Computed values

Calculations on BeSe (beryllium selenide) in F-43m, #216 (in tension along [100], other stresses relaxed) with r²SCAN yield an elastic modulus E in the small-strain limit of 104 GPa.
With r²SCAN+rVV10, we obtain for an O atom (in CO; bonded to C) of reacted CO (inserted into a surface Si-Si bond) on bare Si(111), with adatoms and rest atoms (2×2) (coverage 0.65 per nm²) (remark: the real surface's full reconstruction is left out; other products may be lower) a r(O-C) of 1.19 Å and a height along the surface normal, measured from the adsorbate-free slab's topmost heavy atom of 1.6 Å.
Calculations on a short-circuited CoAl(110)/ZrO2(001)/CoAl(110) capacitor with a ferroelectric Pca2_1 film (8 cation planes thick, CsCl-type CoAl strained to fit the film, abrupt single-domain model, polarization counted from cubic fluorite) with r²SCAN+rVV10 (remark: the same calculation in HSE06 missed its lab check; the electrode is strained by up to 6.5%; sensitive to spin) yield a conduction-band offset from the electrode Fermi level (P away from the interface) of 1.12 eV, an electron SBH at the interface on the head side of the polarization vector of 2.24 eV and a Schottky barrier for holes ΦBp (P toward the contact) of 2.18 eV.
With LAK on r²SCAN geometries, we obtain for an O atom (bonded to 3 In and 1 Zn; 3.75 Å from the defect) at an O vacancy (charge +2; the missing O was bonded to 4 In; nearest metals In at 2.4 Å, In at 2.4 Å, In at 2.7 Å, In at 2.9 Å and Zn at 3.6 Å) in amorphous In-Zn oxide (In:Zn = 2:1) (remark: such values missed their lab check; a learned potential made the glass) a ¹⁷O quadrupole coupling constant (C_Q) of 3.03 MHz.
Calculations on an MFM capacitor at V = 0 (film: Pca21 HfO2 (001), both electrodes: Zr (0001)) (8 cation planes thick, hcp Zr strained to fit the film, abrupt single-domain model, polarization counted from cubic fluorite) with r²SCAN+rVV10 (remark: not checked against measurements; the electrode is strained by up to 7.1%; an electrode reconstructed) yield a fraction of the bulk out-of-plane polarization retained at the center of the film of 104 %.
Calculations on Pca2₁ HfO2 with Al on 6.25% and Ta on 6.25% of the cation sites ((001) film at -2% biaxial strain, one quasi-random Hf28Al2Ta2O64 cell, uniform polarization reversal with the polar and spacer layers swapping roles) with PBEsol (remark: the same calculation in r2SCAN+rVV10 missed its lab check; real films switch at far lower fields) yield a theoretical intrinsic coercivity from the steepest slope of the polarization-reversal path, forward of 17.1 MV/cm and a theoretical intrinsic coercivity from the steepest slope of the polarization-reversal path, backward of 15.9 MV/cm.
With rev-vdW-DF2, we obtain for the band of the symmetric Ir-N stretch of N bonded to two C and two Ir (mixed with the torsion of CH3 bonded to N; motion of the slab's own bonds; one mode per cell) at the reacting site after the step SiMe3* → SiMe2* + Me* (earlier: SiMe3(NMe2) dissociates at its bond to NMe2) on bare iridium (111) substrate (1.0 nm² cell) (remark: the product may have lower forms) a bond length averaged over the stretching bonds of 2.140 Å.
With ωB97M-V without VV10//ωB97X-D3(BJ), we obtain for gaseous Co(vtms)(CO)(NO) (name: carbonyl(nitrosyl)(vinyltrimethylsilane)cobalt) (remark: not checked against measurements; spin-contaminated) a static electronic polarizability (αxx + αyy + αzz)/3 of 22.1 Å³.
Calculations on a surface Hf atom (bonded to 6 O and H; 1.6 Å below the adsorbate-free surface's top heavy atom; one of 2 alike) beside intact adsorbed BH3 on hydroxylated monoclinic HfO2(-111), with 2.3 terminal OH and 2.3 bridging OH per nm² (coverage 0.76 per nm²) with HSE06 ΔSCF on r²SCAN+rVV10 geometries (remark: its lab check passed, but had no case like this; its calibration, in a metal, may not carry over; less sure for a transition metal in a compound) yield a Hf 4f7/2 core ionization energy (relative to the vacuum level of the surface with no adsorbate, calibrated using one experimental peak) of 21.60 eV.
With r²SCAN+rVV10//rev-vdW-DF2, we obtain for the surface reaction CH3CH2CH2CH3_ads → CH3CH2CH2CH2_ads + H_ads on C54-type TiSi2(131) terminated by both Si and Ti atoms (axis convention a < b < c) (remark: the same calculation in rev-vdW-DF2 missed its lab check; the barrier may be too low, as DFT didn't follow the whole path) an activation barrier relative to the adsorbed reactant of 0.90 eV and an Ea,app (from the gas-phase reactant) of 0.05 eV.
Calculations on the reaction CHNH* → CH* + NH* on Al-terminated Ni2Al3(10-11) with RPBE//rev-vdW-DF2 (remark: not checked against measurements) yield an energy change of the surface reaction, each species adsorbed on its own of -1.32 eV.
Calculations on a substitutional silicon impurity at the tellurium site in BiSbTe3 in P2/m, #10 (an ordered alloy, on the 2n site with 1 Sb + 2 Bi neighbours at a mean 3.04 Å, with the pure elements as reservoirs) with r²SCAN+rVV10 with HSE06 band edges (remark: an unsure finite-size correction; not checked against measurements) yield a ΔHf (EF = E_VBM + Eg/2) of 1.99 eV and a defect charge state q (EF at midgap) of -2 e.
Calculations on the nitrogen-carbon pair (N_C–C_Si) in 3C-silicon carbide (3C polytype, charge 0, spin 1/2, about C3v symmetry, nucleus: C with 4 Si at 1.88 to 1.89 Å, 4.39 Å from the atom with the most spin, mean of 3 alike) with r²SCAN on HSE06 geometries yield a net spin within the atom's Voronoi cell of 0.012 electrons.
With r²SCAN+rVV10, we obtain for the etch step *TaF3 + *F → TaF4(g) (the Ta is an adatom, and takes F from the terrace) on Ta(110) with 3.3×10¹⁴ F/cm² on its terrace (1.23 nm² cell) (remark: not checked against measurements; the initial surface has a lower form) a reaction energy to the adsorbed products, before desorption of 0.08 eV and a reaction energy to the adsorbed product in its lowest form found of -0.19 eV.
Calculations on the cadmium-beryllium pair (Cd_Ga–Be_Ga) in wurtzite gallium nitride in P6_3mc, #186 (in its lowest form at each charge) with r²SCAN (remark: the pair may not be bound; not checked against measurements) yield a lowest principal elastic dipole moment at charge -2 and EF = Ev (positive sign: defect expands the lattice) of 0.1 eV, an intermediate principal value of the elastic dipole tensor (positive = expansive) for charge state -2, Fermi level at the VBM of 1.1 eV and a maximum eigenvalue of the elastic dipole tensor Pij for q = -2 and EF = E_VBM (positive = expansive) of 6.0 eV.
Calculations on the reaction LaCl3* + PMe3(g) → LaCl3(PMe3)* at a top La atom (originally bonded to 6 O) on clean hexagonal La2O3(0001) surface (1.20 nm² cell) with rev-vdW-DF2//r²SCAN+rVV10 (remark: not checked against measurements; a state may be metastable) yield a reaction energy of the ligand's uptake of -0.39 eV.